- amorphous InGaZnO4 (cooled at 3 K/ps), 96 O atoms, defect-free, quenched sample 4: HSE06 on r2SCAN geometries (remark: such values missed their lab check; a learned potential made the glass) average magnitude of the ¹⁷O quadrupole coupling constant C_Q over all O atoms 3.72 MHz, mean oxygen-17 quadrupolar coupling magnitude C_Q for the 44 atoms with 3 metal nearest neighbours 5.03 MHz, mean oxygen-17 quadrupolar coupling magnitude C_Q for the 51 atoms with 4 metal nearest neighbours 2.63 MHz
- quartz (silicon(IV) oxide) (No. 154), vacancy–vacancy defect pair (VO–VO), charge +1, spin 1/2, about C1 symmetry, nucleus: O with 2 Si at 1.61 to 1.62 Å, 3.41 Å from the atom with the most spin: r2SCAN on HSE06 geometries (remark: this charge is never the stable one) electric quadrupole interaction constant eQV_zz/h of O-17 -5.15 MHz, spin-up minus spin-down electron count in the atom's Voronoi cell 0.007 electrons